{"formula": "Ba2CuSbF2", "sg": "P63/mmc, #194", "xc": "DFT-HSE06", "calculated energy gap [eV]": 1.08}
{"formula": "K3ScSi2O7", "sg": "P63/mmc, #194", "xc": "r2SCAN, of the electrons alone, at long wavelengths", "index of refraction": 1.661, "n_max − n_min": 0.021}
{"formula": "Zr5AgSn3", "sg": "P63/mcm, #193", "xc": "PBEsol, quasi-harmonic to first order", "mean linear CTE (300–1000 K, PBEsol) [×10⁻⁶ K⁻¹]": 9.8, "PBEsol coefficient of linear thermal expansion (CLTE) at 300 K, averaged over the three axes [×10⁻⁶ K⁻¹]": 9.4, "thermodynamic Gruneisen parameter γ_th from PBEsol at T = 300 K": 1.71, "PBEsol temperature derivative of pressure at constant volume at 300 K [MPa/K]": 3.28}
{"formula": "CsCl-type TlBr", "sg": "Pm-3m", "lab value": "band gap 2.68 eV (CsCl type, indirect)", "xc": "DD-RSH-CAM with spin-orbit coupling", "calculated energy gap [eV]": 2.23}